First-principles data

When a surface O atom (bonded to 2 Hf, and to Br of the adsorbate; 0.1 Å above the adsorbate-free surface's top heavy atom) beside reacted Br2 (split into Br (on Hf) and Br (on O)) on bare monoclinic HfO2(-111) (coverage 0.76 per nm²) is calculated with r²SCAN on r²SCAN+rVV10 geometries (remark: other products may be lower), the atoms-in-molecules (AIM) charge on O in the ground state is -1.01 e.
When the reaction Cl* + H* → HCl(g) (recombinative desorption) at neighbouring atoms of two dimers in one row (Ge-Cl and Ge-H) on otherwise clean Ge0.875Sn0.125(001)-2×1, strained to the lattice of Ge (−1.9%) (2.56 nm² cell) is calculated with HSE06-D3(BJ)//r²SCAN+rVV10 (remark: r2SCAN+rVV10 missed its lab check on barriers; a state with two lone dangling bonds may have a lower, spin-polarized form; one random arrangement of the alloy; the saddle may be that of another motion), the ΔE‡ is 1.41 eV and the overall reaction barrier, maximum energy rise from any state to a subsequent state, including product desorption is 1.72 eV.